Computed values

Task: estimate the MACE-MPA-0 (machine-learned potential) result for BaSnPbO$_{3}$ (space group Cc, #9).
Answer: B$_{0}$ 29 GPa

Task: estimate the DFT (LDA) result for BaCa (space group Fd$\bar{3}$m, #227) (on the lattice of BaSr).
Answer: D(E) averaged from about 0.2 eV below to about 0.2 eV above E$_{F}$ 1.497 states/eV per atom

Task: estimate the DFT (r2SCAN) result for Nd$_{2}$Ni$_{2}$Ga (space group Immm, #71).
Answer: atomic volume 19 Å³/atom

Q: What does r2SCAN-L give for PbInFeF$_{6}$ (space group P3m1, #156)?
A: The magnetic moment per atom is 0.6 μB/atom.

Task: estimate the DFT (r2SCAN) result for LuScCu$_{2}$O$_{4}$ (space group P$\bar{3}$m1, #164).
Answer: electron effective mass m* 0.96 m_0

Task: estimate the RPA@r2SCAN result for PdAlSb (space group F-43m).
Answer: formation energy per atom -0.5 eV per atom

Q: What does DFT (r2SCAN) give for MoN2 (space group P-6m2) (-2% biaxial strain in the (0001) plane)?
A: The strain-induced change in total energy is 16.95 meV per atom and the mean in-plane stress σ$_{∥}$ (positive = tensile) is -14.32 GPa.

Task: estimate the DFT-PBEsol result for Sr$_{2}$ScSbO$_{6}$ (space group C2/m, #12) (remark: doubtful).
Answer: harmonic average of the effective mass of holes over crystal directions 1.941 m_0